{"compound": "Co12Ni", "space_group": "R-3", "method": "r2SCAN meta-GGA", "mass per unit volume [g/cm^3]": 9.07, "energy above the convex hull of competing phases [meV atom⁻¹]": 16, "cohesion energy [eV/atom]": 4.71, "D(EF) [per eV per atom]": 0.87}
{"compound": "MnCoNi2Ge2", "space_group": "P3m1", "method": "r2SCAN meta-GGA", "mass per unit volume [g/cm^3]": 8.59, "cohesion energy [eV/atom]": 4.39, "D(EF) [per eV per atom]": 0.347}